Computed values

When NbS2Br2 (#12) (temperature: 600 K) is calculated with r2SCAN+rVV10, the phonon frequency below which 50% of the heat is carried is 40 cm⁻¹ and the phonon frequency below which 90% of the heat is carried is 98 cm⁻¹.
We ran r2SCAN+U on CsCr(CO3)2 (#148) and found that its square root of the per-axis mean-square displacement (MSD) of Cs at 298 K is 0.132 Å, its square root of the per-axis mean-square displacement (MSD) of Cr at 298 K is 0.078 Å, its square root of the per-axis mean-square displacement (MSD) of C at 298 K is 0.084 Å and its square root of the per-axis mean-square displacement (MSD) of O at 298 K is 0.101 Å.
We ran r2SCAN + spin-orbit coupling on CaMg2Bi2 (P-3m1) (remark: The undoped crystal's own electrons and holes change the coefficient by 10 μV/K or more up to 10¹⁸ per cm³ at 600 K and up to 10¹⁹ at 900 K, and the second set's often at heavier doping and lower temperature too. Those values hang on the gap, and on giving electrons and holes the same relaxation time. r2SCAN usually makes a gap too narrow. HSE06 gives these bands a gap of 0.51 eV) and found that its intrinsic σ/τ at 300 K is 0.00012 ×10¹⁸ per Ω m s, its intrinsic σ/τ at 600 K is 0.045 ×10¹⁸ per Ω m s and its intrinsic σ/τ at 900 K is 0.44 ×10¹⁸ per Ω m s.
We ran r2SCAN+U on Cr2TiO4 (#141) (temperature: 600 K) and found that its phonon frequency below which 50% of the heat is carried for a grain size of 100 nm is 102 cm⁻¹ and its phonon frequency below which 90% of the heat is carried for a grain size of 100 nm is 341 cm⁻¹.
When LiGeTaO5 (P21/c) (at 600 K) is calculated with r2SCAN meta-GGA, the cubic force at classical thermal amplitudes (% of harmonic) is 21, the 100 × τ_4ph⁻¹/τ_total⁻¹ for heat-carrying modes is 14 and the off-diagonal contribution to lattice thermal conductivity in percent is 24.
We ran r2SCAN + spin-orbit coupling on free holes in Ba5SeS4 (#71) and found that its thermopower S with 1e+18 carriers/cm³ at 600 K is 713 uV/K, its thermopower S with 1e+19 carriers/cm³ at 600 K is 515 uV/K, its thermopower S with 1e+20 carriers/cm³ at 600 K is 319 uV/K and its thermopower S with 1e+21 carriers/cm³ at 600 K is 138 uV/K.
We ran HSE06 + spin-orbit coupling on Cu3TaTe4 (P-43m) and found that its intrinsic σ/τ at 900 K is 0.00061 ×10¹⁸ per Ω m s.
When MgZnSeS (#160) is calculated with r2SCAN meta-GGA, the no is 2.245 and the refractive index for light polarized along the c axis is 2.175.
When SrCaZnAsP (#36) is calculated with r2SCAN meta-GGA, the phonon cutoff frequency is 306 cm⁻¹, the frequency of the uppermost LO branch as q → 0 is 306 cm⁻¹, the mean phonon frequency is 163 cm⁻¹, the Debye temperature ΘD based on the mean phonon frequency ⟨ω⟩ is 313 K, the largest phonon band gap is 0 cm⁻¹ and the phonon zero-point energy EZP is 30.3 meV atom⁻¹.
When K2CoO2 (P21/c) (at 300 K) is calculated with r2SCAN+U, the a-axis lattice thermal conductivity of a single 100 nm grain is 1.2 W m-1 K-1, the lattice thermal conductivity along the b axis within a single 100 nm grain is 1.3 W m-1 K-1 and the single-grain lattice thermal conductivity κl (c axis, 100 nm grain) is 1.3 W m-1 K-1.
When NdRh2P2 (#129) is calculated with r2SCAN meta-GGA, the a-axis plasma energy is 4.0 eV and the c-axis plasma frequency is 2.7 eV.
We ran r2SCAN+U on NiF3 (#148) and found that its square root of the per-axis mean-square displacement (MSD) of Ni at 0 K is 0.037 Å and its square root of the per-axis mean-square displacement (MSD) of F at 0 K is 0.059 Å.